Simulation summary

Formula & Symmetry & Method & Result \\
\hline
Ba1 Pd1 Te3 Y1 & Cmcm & hybrid DFT (HSE06) & calculated band gap 0.00 eV \\
Cs2U2O7 & C2/m & DFT (r2SCAN) & bulk modulus 54 GPa \\